* CuLiTe in R-3m, No. 166: HSE06 computed energy gap 2.26 eV
* GaAgGeSe$_{4}$ in I-4, No. 82: r²SCAN+rVV10 B$_{0}$ 42 GPa
* chalcopyrite AlGaP$_{2}$, carriers: holes: a thermal average over PBEsol's bands (fitted to HSE06's, with spin-orbit coupling) hole transport effective mass m*$_{σ}$ from HSE06 bands 0.591 m₀
* Cs6Cd6Te11 in P1, gap: HSE06, wavelength: 589, thickness: 500: r²SCAN+rVV10 computed Kane energy E$_{P}$ of the lowest direct interband transition 0.00 eV